First-principles data

At the DFT-PBEsol level, Fe1 Ni1 (R3̄m, #166) shows a Drude plasma energy (along c) of 5.491 eV, a resistivity times mean free path, ρλ (mean over directions) of 6.578 10⁻¹⁶ Ω m², a resistivity times mean free path, ρλ (in the basal plane) of 5.745 10⁻¹⁶ Ω m² and a resistivity times mean free path, ρλ (along c) of 9.267 10⁻¹⁶ Ω m².
At the DFT-PBEsol level, Ta2VC2Si (I4mm) (remark: doubtful) shows a Drude plasma energy (along c) of 0.616 eV and a resistivity times mean free path, ρλ (along c) of 269.4 10⁻¹⁶ Ω m².
At the DFT-PBE level, Au2 Mn1 (I4/mmm, #139) shows a Drude plasma energy (along c) of 6.257 eV, a resistivity times mean free path, ρλ (mean over directions) of 11.86 10⁻¹⁶ Ω m², a resistivity times mean free path, ρλ (in the basal plane) of 11.37 10⁻¹⁶ Ω m² and a resistivity times mean free path, ρλ (along c) of 13.00 10⁻¹⁶ Ω m².
According to DFT-PBE, Al1 Co1 Ni1 Ti1 (P4mm, #99) has a Drude plasma energy (along c) of 3.686 eV, a resistivity times mean free path, ρλ (mean over directions) of 11.43 10⁻¹⁶ Ω m², a resistivity times mean free path, ρλ (in the basal plane) of 11.40 10⁻¹⁶ Ω m² and a resistivity times mean free path, ρλ (along c) of 11.49 10⁻¹⁶ Ω m².
According to DFT-PBEsol, Al1 Co1 (R3̄m, #166) has a Drude plasma energy (along c) of 6.975 eV, a resistivity times mean free path, ρλ (mean over directions) of 7.088 10⁻¹⁶ Ω m², a resistivity times mean free path, ρλ (in the basal plane) of 8.405 10⁻¹⁶ Ω m² and a resistivity times mean free path, ρλ (along c) of 5.396 10⁻¹⁶ Ω m².
According to DFT-PBEsol, Co2 Ni1 Ru1 (P4/mmm, #123) has a Drude plasma energy (along c) of 6.165 eV, a resistivity times mean free path, ρλ (mean over directions) of 4.839 10⁻¹⁶ Ω m², a resistivity times mean free path, ρλ (in the basal plane) of 4.843 10⁻¹⁶ Ω m² and a resistivity times mean free path, ρλ (along c) of 4.831 10⁻¹⁶ Ω m².
According to DFT-PBEsol, Co3Ir (P4/mmm) (on the lattice of Co3Cu) has a Drude plasma energy (along c) of 6.028 eV, a resistivity times mean free path, ρλ (mean over directions) of 4.637 10⁻¹⁶ Ω m², a resistivity times mean free path, ρλ (in the basal plane) of 4.356 10⁻¹⁶ Ω m² and a resistivity times mean free path, ρλ (along c) of 5.322 10⁻¹⁶ Ω m².
According to DFT-PBE, Co2CuAl (P-6m2) has a Drude plasma energy (along c) of 4.544 eV, a resistivity times mean free path, ρλ (mean over directions) of 10.42 10⁻¹⁶ Ω m², a resistivity times mean free path, ρλ (in the basal plane) of 10.25 10⁻¹⁶ Ω m² and a resistivity times mean free path, ρλ (along c) of 10.78 10⁻¹⁶ Ω m².
At the DFT-PBE level, Ni1 Ru2 (P3̄m1, #164) (remark: doubtful) shows a Drude plasma energy (along c) of 6.021 eV.
At the DFT-PBE level, Co1 Mn1 Ni1 Pt1 (P4mm, #99) shows a Drude plasma energy (along c) of 4.391 eV, a resistivity times mean free path, ρλ (mean over directions) of 7.116 10⁻¹⁶ Ω m², a resistivity times mean free path, ρλ (in the basal plane) of 6.789 10⁻¹⁶ Ω m² and a resistivity times mean free path, ρλ (along c) of 7.874 10⁻¹⁶ Ω m².
At the PBE+D3(BJ) level, HfSTe (P3m1) (remark: doubtful) shows a Drude plasma energy (along c) of 0.657 eV and a resistivity times mean free path, ρλ (along c) of 268.2 10⁻¹⁶ Ω m².
At the DFT-PBEsol level, FeCoNi (P3m1) shows a Drude plasma energy (along c) of 5.221 eV, a resistivity times mean free path, ρλ (mean over directions) of 6.692 10⁻¹⁶ Ω m², a resistivity times mean free path, ρλ (in the basal plane) of 5.987 10⁻¹⁶ Ω m² and a resistivity times mean free path, ρλ (along c) of 8.756 10⁻¹⁶ Ω m².
According to DFT-PBE, CoCu (P-6m2) has a Drude plasma energy (along c) of 5.761 eV, a resistivity times mean free path, ρλ (mean over directions) of 6.620 10⁻¹⁶ Ω m², a resistivity times mean free path, ρλ (in the basal plane) of 5.762 10⁻¹⁶ Ω m² and a resistivity times mean free path, ρλ (along c) of 9.430 10⁻¹⁶ Ω m².
According to DFT-PBEsol, Co1 Fe1 (R3̄m, #166) (on the lattice of IrCo) has a Drude plasma energy (along c) of 5.776 eV, a resistivity times mean free path, ρλ (mean over directions) of 6.600 10⁻¹⁶ Ω m², a resistivity times mean free path, ρλ (in the basal plane) of 5.965 10⁻¹⁶ Ω m² and a resistivity times mean free path, ρλ (along c) of 8.385 10⁻¹⁶ Ω m².
According to DFT-PBEsol, TiCuPtAl (P4mm) (remark: doubtful) has a Drude plasma energy (along c) of 4.636 eV and a resistivity times mean free path, ρλ (along c) of 12.19 10⁻¹⁶ Ω m².
At the DFT-PBE level, RhCo (P3m1) (remark: not the ground state) shows a Drude plasma energy (along c) of 3.962 eV, a resistivity times mean free path, ρλ (mean over directions) of 6.321 10⁻¹⁶ Ω m², a resistivity times mean free path, ρλ (in the basal plane) of 5.285 10⁻¹⁶ Ω m² and a resistivity times mean free path, ρλ (along c) of 10.40 10⁻¹⁶ Ω m².
According to DFT-PBE, Cu1 Ir1 (P6̄m2, #187) (remark: doubtful) has a Drude plasma energy (along c) of 3.972 eV.
At the DFT-PBEsol level, CuCoNi (I4mm) shows a Drude plasma energy (along c) of 5.848 eV, a resistivity times mean free path, ρλ (mean over directions) of 6.768 10⁻¹⁶ Ω m², a resistivity times mean free path, ρλ (in the basal plane) of 6.267 10⁻¹⁶ Ω m² and a resistivity times mean free path, ρλ (along c) of 8.053 10⁻¹⁶ Ω m².
At the DFT-PBE level, Al1 Co1 Ni2 (R3m, #160) shows a Drude plasma energy (along c) of 4.507 eV, a resistivity times mean free path, ρλ (mean over directions) of 8.880 10⁻¹⁶ Ω m², a resistivity times mean free path, ρλ (in the basal plane) of 7.867 10⁻¹⁶ Ω m² and a resistivity times mean free path, ρλ (along c) of 11.96 10⁻¹⁶ Ω m².
At the DFT-PBEsol level, Ag1 Cu2 Ni1 (R3̄m, #166) shows a Drude plasma energy (along c) of 6.038 eV, a resistivity times mean free path, ρλ (mean over directions) of 8.084 10⁻¹⁶ Ω m², a resistivity times mean free path, ρλ (in the basal plane) of 7.313 10⁻¹⁶ Ω m² and a resistivity times mean free path, ρλ (along c) of 10.24 10⁻¹⁶ Ω m².
According to DFT-PBEsol, Co1 Cu2 Ni1 (P4mm, #99) has a Drude plasma energy (along c) of 5.607 eV, a resistivity times mean free path, ρλ (mean over directions) of 8.330 10⁻¹⁶ Ω m², a resistivity times mean free path, ρλ (in the basal plane) of 7.441 10⁻¹⁶ Ω m² and a resistivity times mean free path, ρλ (along c) of 10.95 10⁻¹⁶ Ω m².
According to DFT-PBEsol, TiCoCuPt (P4mm) has a Drude plasma energy (along c) of 1.506 eV, a resistivity times mean free path, ρλ (mean over directions) of 21.21 10⁻¹⁶ Ω m², a resistivity times mean free path, ρλ (in the basal plane) of 15.79 10⁻¹⁶ Ω m² and a resistivity times mean free path, ρλ (along c) of 67.77 10⁻¹⁶ Ω m².
According to PBE+D3(BJ), 1T-vanadium(IV) selenide (on the lattice of PtSe2) (remark: doubtful) has a Drude plasma energy (along c) of 2.575 eV.
According to DFT-PBE, CdI2-type titanium(IV) telluride (remark: doubtful) has a Drude plasma energy (along c) of 1.801 eV.